First-principles data

At the r²SCAN+rVV10 level, Na3YPa2Se6 (C2/m) shows a size of the spin moment per protactinium atom with spin-orbit interaction included of 1.20 Bohr magnetons.

According to r²SCAN+rVV10, BaMnSb2 (No. 139) has a size of the spin moment per manganese atom with spin-orbit interaction included of 4.16 Bohr magnetons.

According to r²SCAN, Ni4IrPt4 (No. 139) has a size of the spin moment per nickel atom with spin-orbit interaction included of 0.92 Bohr magnetons, a size of the spin moment per iridium atom with spin-orbit interaction included of 0.88 Bohr magnetons, a size of the spin moment per platinum atom with spin-orbit interaction included of 0.34 Bohr magnetons and a total spin magnetic moment with spin-orbit coupling of 5.62 μB per formula unit.

At the r²SCAN level, Tl2MnAs2S5 (Cmce) shows a size of the spin moment per manganese atom with spin-orbit interaction included of 4.33 Bohr magnetons.

At the r²SCAN level, NiPu2HfS5 (No. 36) shows a size of the spin moment per nickel atom with spin-orbit interaction included of 0.28 Bohr magnetons, a size of the spin moment per plutonium atom with spin-orbit interaction included of 4.59 Bohr magnetons and a total spin magnetic moment with spin-orbit coupling of 9.69 μB per formula unit.

At the r²SCAN+rVV10 level, RuOI2 (No. 71) shows a size of the spin moment per ruthenium atom with spin-orbit interaction included of 0.69 Bohr magnetons.

At the r²SCAN+rVV10 level, Eu2OI2 (No. 72) shows a size of the spin moment per europium atom with spin-orbit interaction included of 6.63 Bohr magnetons and a total spin magnetic moment with spin-orbit coupling of 13.95 μB per formula unit.

At the r²SCAN level, NiPd6Pt (P4/mmm) shows a size of the spin moment per nickel atom with spin-orbit interaction included of 1.14 Bohr magnetons, a size of the spin moment per platinum atom with spin-orbit interaction included of 0.25 Bohr magnetons and a total spin magnetic moment with spin-orbit coupling of 3.05 μB per formula unit.

At the r²SCAN level, Ti3CoPt (No. 11) shows a size of the spin moment per cobalt atom with spin-orbit interaction included of 0.96 Bohr magnetons.

At the r²SCAN+U level, Tl2PuBr2Cl4 (No. 12) shows a size of the spin moment per plutonium atom with spin-orbit interaction included of 3.70 Bohr magnetons and a total spin magnetic moment with spin-orbit coupling of 3.86 μB per formula unit.

At the r²SCAN level, ScZrTi2Bi2 (No. 107) shows a size of the spin moment per titanium atom with spin-orbit interaction included of 0.87 Bohr magnetons.

At the r²SCAN+rVV10 level, Cs3Ce2ThTe6 (C2/m) shows a size of the spin moment per cerium atom with spin-orbit interaction included of 1.17 Bohr magnetons.

According to r²SCAN, MnIr2Al8 (No. 71) has a size of the spin moment per manganese atom with spin-orbit interaction included of 2.59 Bohr magnetons.

According to r²SCAN+rVV10, LaCe3Th2P6 (No. 12) has a size of the spin moment per cerium atom with spin-orbit interaction included of 0.88 Bohr magnetons.

According to r²SCAN+rVV10, Ba2GaTiTe5 (No. 36) has a size of the spin moment per titanium atom with spin-orbit interaction included of 0.95 Bohr magnetons.

According to r²SCAN, UNiGa5 (No. 123) has a size of the spin moment per uranium atom with spin-orbit interaction included of 1.99 Bohr magnetons.